## zinc-blende InP [F-43m], vacancy of In next to interstitial H, charge -1, spin 1/2, about Cs symmetry, nucleus: In with 4 P at 2.54 to 2.57 Å, 2.56 Å from the atom with the most spin, mean of 2 alike
r²SCAN on HSE06 geometries results
remark: the isotropic part lacks core polarization; in a test radical the isotropic part was over 25% off the all-electron value
isotropic ¹¹⁵In hyperfine coupling a: -87.7 MHz
axial ¹¹⁵In hyperfine coupling b (A∥ = a + 2b): -2.06 MHz